Simulation summary

According to r2SCAN, orthorhombic BeZnSeTe in Pmm2 (biaxially strained by -2% in the (010) plane) has a strain energy per atom of 7.468 meV/atom and a direction-averaged in-plane stress σip (positive for tension) of -2.689 GPa.
According to HSE06, orthorhombic PdGeS in Pca2_1 has a calculated minimum direct energy gap of 0.991 eV and a median photon energy hν for optical transitions of 3.040 eV.
At the r2SCAN level, monoclinic Sr2ZrHfO6 in C2/m shows an arithmetic mean of the Voigt and Reuss shear moduli of 86.83 GPa, a VRH Young's modulus of 221.5 GPa, a Poisson's ratio νH in the Hill approximation of 0.275, a polycrystalline longitudinal elastic wave velocity vl of 6.560 km/s and an isotropic aggregate VS of 3.653 km/s.
At the r2SCAN level, AgCuHgGeTe4 in Ama2 shows an E_f of -0.08 eV per atom.
At the HSE06 level, Ta5Mo in Cmmm (at 16 GPa) shows a calculated E_gap of 0.00 eV.
According to MS-B86bl, tetragonal MnIrCoAl in P4/nmm (+1.6% uniaxial strain parallel to [001]) has a calculated E_gap of 0.00 eV.
At the LDA level, monoclinic Ag2HgSiSe2Te2 in Pm (remark: doubtful: it includes the strain energy of another functional's geometry) shows a ΔE vs. Fmm2 order of -2.106 meV/atom.
According to PET-MAD-S 1.6 (machine-learned potential), trigonal Ti6Pb2O in P-3m1 has an arithmetic mean of the Voigt and Reuss shear moduli of 38.99 GPa, a VRH Young's modulus of 104.7 GPa, a C11 of 155.0 GPa, a C12 of 92.07 GPa, a C13 of 74.07 GPa and a C33 of 205.0 GPa.
According to PBEsol, tetragonal CaYPd5AsP in P4mm has a mean atomic volume of 16.9 Å³ per atom.
According to HSE06, N-niobia in C2/m (biaxially strained by +1% in the (001) plane) has a conduction-band effective mass of 0.70 m_e. As measured, Nb2O5 (α) has an electron mass of 4 m_e (oxygen-deficient, n-type, Seebeck effect).
According to PBEsol, Y3P2Bi in P-3m1 (at 4 GPa) has a DOS within ~0.4 eV of EF of 0.288 states/eV per atom.
At the PBEsol level, tetragonal magnesium difluoride (-3% biaxial strain in (001), no Poisson relaxation) shows a strain energy per atom of 17.00 meV/atom and a direction-averaged in-plane stress σip (positive for tension) of -8.053 GPa.
According to MGGAC, orthorhombic aluminium tetraoxycarbide in Cmc2_1 has a strong-absorption edge at α = 10 × 10⁴ cm⁻¹ of 6.053 eV, a R at 589 nm of 7.479 %, an optical constant n at 589 nm of 1.753, an extinction coefficient κ (λ = 589 nm) of 0.000, an optical constant n at 193 nm of 2.173 and an extinction coefficient κ (λ = 193 nm) of 0.232. Measurements on Al4CO4 (orthorhombic) find a refractive index of 1.985 (at 589 nm, least principal value).
At the r2SCAN level, Ca3Fe2O5I2 in I4/mmm shows a ρ_calc of 4.419 g/cc, a mean NN distance of 2.302 Å, a lattice constant a of 3.908 Å, a c of 27.84 Å and a ⟨d⟩ from the I site to its 14 NNs of 3.648 Å.
According to r2SCAN, a nanosheet of Pt2SSe3 (at the lattice parameters of Ge2SSe3) has a mean NN distance of 2.435 Å, a z_max − z_min of the atomic positions of 2.825 Å and a ⟨d⟩ from the Pt site to its 6 NNs of 2.463 Å.
At the rVV10 level, monoclinic C16H6Cl2N4 in P2_1/c (pressurized to 1 GPa) shows a lowest zone-center optical phonon frequency (negative if imaginary) of 22.72 cm^-1.